Crystal; System; Method; Remark; Result
the reaction Zn(iPr-amd)* → Zn* + iPr-amd* on Co(0001); iPr-amd: N,N'-diisopropylacetamidinate; RPBE//rev-vdW-DF2; -; activation barrier from the adsorbed reactant 0.84 eV
HCl(a) → Cl(a) + H(a) dissociation step on the Al/Sc-terminated Al₃Sc(111) facet; -; RPBE//rev-vdW-DF2; "the path may rise further; probably too high; only an estimate, as no saddle converged"; "activation barrier from the adsorbed reactant 0.00 eV; energy of the transition state relative to the gas-phase reactant -0.02 eV"
the reaction H2O* → OH* + H* on Mo(110); -; optB88-vdW//rev-vdW-DF2; the same calculation in rev-vdW-DF2 missed its lab check; "activation barrier from the adsorbed reactant 0.40 eV; energy of the transition state relative to the gas-phase reactant -0.28 eV"
RhH(PF₃)₃(ads) → RhH(PF₃)₂(ads) + PF₃(ads) on RhSi(011) with Si termination, MnP structure type, axes b < a < c; -; RPBE//rev-vdW-DF2; -; activation barrier from the adsorbed reactant 0.47 eV
acac loss from adsorbed Rh(C₂H₄)₂(acac), giving Rh(C₂H₄)₂* + acac*, on Rh(211); acac: acetylacetonate; r2SCAN+rVV10//rev-vdW-DF2; "the same calculation in rev-vdW-DF2 missed its lab check; the slab's lower magnetic state isn't used"; "activation barrier from the adsorbed reactant 0.53 eV; energy of the transition state relative to the gas-phase reactant -2.85 eV"
splitting of chemisorbed AlBrCl₂ into adsorbed AlCl₂ and a bromine adatom on Al-terminated Al₃Ta(110); -; r2SCAN+rVV10//rev-vdW-DF2; the same calculation in rev-vdW-DF2 missed its lab check; "activation barrier from the adsorbed reactant 0.57 eV; energy of the transition state relative to the gas-phase reactant -1.92 eV"
Si₃H₈* dissociation to SiH₃SiHSiH₃* + H* over Si-precovered, Si-terminated CoSi₂(111) (16.1 adatoms/nm²); surface cell area 1.12 nm²; rev-vdW-DF2; this method missed its lab check on clean surfaces' barriers; "activation barrier from the adsorbed reactant 0.52 eV; reverse activation barrier from the separately adsorbed products 1.50 eV; energy of the transition state relative to the gas-phase reactant 0.03 eV"
reaction cyclo[C(CH2CH3)CH2CH2CHCH]* → EtCpH* + H* on Ir(211); EtCpH: 1-ethylcyclopentadiene; r2SCAN+rVV10//rev-vdW-DF2; the same calculation in rev-vdW-DF2 missed its lab check; activation barrier from the adsorbed reactant 0.10 eV
reaction Ru(acac)2(CO)2* → Ru(CH3C(O)CHC(CH2)O)(acac)(CO)2* + H* on Ru(0001) precovered with 1.3 acac per nm²; 1.59 nm² cell, acac: acetylacetonate; r2SCAN+rVV10//rev-vdW-DF2; "the same calculation in rev-vdW-DF2 missed its lab check on clean surfaces' barriers; the barrier may be too high, as the path starts above the reactants' lowest state"; "activation barrier from the adsorbed reactant 0.43 eV; energy of the transition state less that on the clean surface, both relative to the gas 0.53 eV"
decomposition of adsorbed CHCO to adsorbed CH and adsorbed CO on the Ni(111) surface; -; optB88-vdW//rev-vdW-DF2; the same calculation in rev-vdW-DF2 missed its lab check; activation barrier from the adsorbed reactant 0.30 eV
splitting of chemisorbed SiH₃Br into adsorbed SiH₂Br and a hydrogen adatom on Si-terminated TaSi₂(10-12); -; r2SCAN+rVV10//rev-vdW-DF2; "the same calculation in rev-vdW-DF2 missed its lab check; it probably has a faster way to split"; "activation barrier from the adsorbed reactant 0.56 eV; energy of the transition state relative to the gas-phase reactant 0.21 eV"
reaction Al(CH3)3* → Al(CH3)2* + CH3* on Al/Ni-terminated NiAl(110) precovered with 1.2 iPr-amd per nm²; 1.64 nm² cell, iPr-amd: N,N'-diisopropylacetamidinate; r2SCAN+rVV10//rev-vdW-DF2; "the same calculation in rev-vdW-DF2 missed its lab check on clean surfaces' barriers; the saddle has no imaginary mode on a rigid slab"; "activation barrier from the adsorbed reactant 0.02 eV; energy of the transition state relative to the gas-phase reactant -0.73 eV"